{"formula": "tetragonal ErMg8Sr3", "sg": "P-4m2", "xc": "HSE06", "remark": "doubtful: it includes the strain energy of another functional's geometry", "E_mix (ref. Mg2Sr and Mg2Er, both Fd-3m) [meV atom⁻¹]": 67.86}